r2SCAN+D3(BJ) run on CrBr2 (Cmc21) (remark: not the ground state) finished: polycrystalline shear modulus in the Voigt-Reuss-Hill approximation = 10.66 GPa, VRH Young's modulus = 27.08 GPa, largest single-site spin moment (m_max) = 3.704 Bohr magnetons, Poisson's ratio (Voigt–Reuss–Hill average) = 0.271
rVV10 run on silicon tetrafluoride (I-43m) finished: polycrystalline shear modulus in the Voigt-Reuss-Hill approximation = 4.97 GPa, VRH Young's modulus = 13.13 GPa, C11 = 13.74 GPa, C12 = 11.43 GPa, C44 = 11.62 GPa
DFT-PBEsol run on CdBe3S4 (P-43m) finished: polycrystalline shear modulus in the Voigt-Reuss-Hill approximation = 40.91 GPa, VRH Young's modulus = 105.8 GPa, C11 = 126.2 GPa, C12 = 65.26 GPa, C44 = 49.86 GPa
rVV10 run on PSnF7 (P-1) finished: polycrystalline shear modulus in the Voigt-Reuss-Hill approximation = 13.99 GPa, VRH Young's modulus = 36.04 GPa, Poisson's ratio (Voigt–Reuss–Hill average) = 0.288